| Formula | Space group | System | Theory | Surface energy γ [J/m2] |
|---|---|---|---|---|
| InPdRhY | No. 216 | (110)-oriented surface, 7.0 Å thick layer | PET-OMat-S (machine-learned potential) | 0.95 |
| Au₆SrGe | No. 166 | (11-20)-oriented surface, 10.3 Å thick layer | r2SCAN | 0.83 |